compound	method	remark	result
amorphous La59Hf31Zr5Te5 oxide	r²SCAN+rVV10	a learned potential made the glass; this method failed its lab check; its conductivities tend to be low	Allen-Feldman thermal conductivity (100 K) 0.407 W/(m K); Allen-Feldman thermal conductivity (150 K) 0.537 W/(m K); Allen-Feldman thermal conductivity (200 K) 0.625 W/(m K); Allen-Feldman thermal conductivity (250 K) 0.685 W/(m K); Allen-Feldman thermal conductivity (400 K) 0.772 W/(m K); Allen-Feldman thermal conductivity (500 K) 0.797 W/(m K)
amorphous Ge7Te54S39	r²SCAN+rVV10	a learned potential made the glass; this method failed its lab check; its conductivities tend to be low	Allen-Feldman thermal conductivity (100 K) 0.130 W/(m K); Allen-Feldman thermal conductivity (150 K) 0.136 W/(m K); Allen-Feldman thermal conductivity (200 K) 0.139 W/(m K); Allen-Feldman thermal conductivity (250 K) 0.140 W/(m K); Allen-Feldman thermal conductivity (400 K) 0.141 W/(m K); Allen-Feldman thermal conductivity (500 K) 0.142 W/(m K)
amorphous Si–C–H (31 at.% Si, 40 at.% C and 29 at.% H, mass density 1.736 g cm⁻³)	r²SCAN+rVV10	a learned potential made the glass; this method failed its lab check; its conductivities tend to be low	Allen-Feldman thermal conductivity (600 K) 0.700 W/(m K)
amorphous Sb₀.₃₆Te₀.₃₉Se₀.₂₅	r²SCAN+rVV10	a learned potential made the glass; this method failed its lab check; its conductivities tend to be low	Allen-Feldman thermal conductivity (100 K) 0.153 W/(m K); Allen-Feldman thermal conductivity (150 K) 0.161 W/(m K); Allen-Feldman thermal conductivity (200 K) 0.164 W/(m K); Allen-Feldman thermal conductivity (250 K) 0.165 W/(m K); Allen-Feldman thermal conductivity (400 K) 0.167 W/(m K); Allen-Feldman thermal conductivity (500 K) 0.167 W/(m K)
amorphous Ta50Nb35La15 oxide	r²SCAN+rVV10	a learned potential made the glass; this method failed its lab check; its conductivities tend to be low	Allen-Feldman thermal conductivity (100 K) 0.345 W/(m K); Allen-Feldman thermal conductivity (150 K) 0.463 W/(m K); Allen-Feldman thermal conductivity (200 K) 0.548 W/(m K); Allen-Feldman thermal conductivity (250 K) 0.610 W/(m K); Allen-Feldman thermal conductivity (400 K) 0.715 W/(m K); Allen-Feldman thermal conductivity (500 K) 0.750 W/(m K)
amorphous Ga₀.₂₉Sb₀.₁₈Se₀.₂₉S₀.₂₄	r²SCAN+rVV10	a learned potential made the glass; this method failed its lab check; its conductivities tend to be low	Allen-Feldman thermal conductivity (100 K) 0.175 W/(m K); Allen-Feldman thermal conductivity (150 K) 0.192 W/(m K); Allen-Feldman thermal conductivity (200 K) 0.199 W/(m K); Allen-Feldman thermal conductivity (250 K) 0.203 W/(m K); Allen-Feldman thermal conductivity (400 K) 0.208 W/(m K); Allen-Feldman thermal conductivity (500 K) 0.209 W/(m K)
amorphous Zr40La38Ba15Ge7 oxide	r²SCAN+rVV10	a learned potential made the glass; this method failed its lab check; its conductivities tend to be low	Allen-Feldman thermal conductivity (600 K) 0.779 W/(m K)
amorphous Si₀.₄₂N₀.₅₃O₀.₀₅ (mass density 2.909 g cm⁻³)	r²SCAN+rVV10	a learned potential made the glass; this method failed its lab check; its conductivities tend to be low	Allen-Feldman thermal conductivity (100 K) 0.493 W/(m K); Allen-Feldman thermal conductivity (150 K) 0.810 W/(m K); Allen-Feldman thermal conductivity (200 K) 1.06 W/(m K); Allen-Feldman thermal conductivity (250 K) 1.24 W/(m K); Allen-Feldman thermal conductivity (400 K) 1.56 W/(m K); Allen-Feldman thermal conductivity (500 K) 1.67 W/(m K)
amorphous Ta69Si23Al8 oxide	r²SCAN+rVV10	a learned potential made the glass; this method failed its lab check; its conductivities tend to be low	Allen-Feldman thermal conductivity (600 K) 0.730 W/(m K)
amorphous Hf₀.₉Nb₀.₁O₂.₀₅	r²SCAN+rVV10	a learned potential made the glass; this method failed its lab check; its conductivities tend to be low	Allen-Feldman thermal conductivity (600 K) 1.04 W/(m K)
amorphous Zr₀.₄₈Al₀.₃₁Hf₀.₂₁O₁.₈₄₅	r²SCAN+rVV10	a learned potential made the glass; this method failed its lab check; its conductivities tend to be low	Allen-Feldman thermal conductivity (600 K) 1.13 W/(m K)
amorphous La₀.₃₉Hf₀.₃₃Zr₀.₂₈O₁.₈₀₅	r²SCAN+rVV10	a learned potential made the glass; this method failed its lab check; its conductivities tend to be low	Allen-Feldman thermal conductivity (100 K) 0.410 W/(m K); Allen-Feldman thermal conductivity (150 K) 0.560 W/(m K); Allen-Feldman thermal conductivity (200 K) 0.666 W/(m K); Allen-Feldman thermal conductivity (250 K) 0.740 W/(m K); Allen-Feldman thermal conductivity (400 K) 0.850 W/(m K); Allen-Feldman thermal conductivity (500 K) 0.883 W/(m K)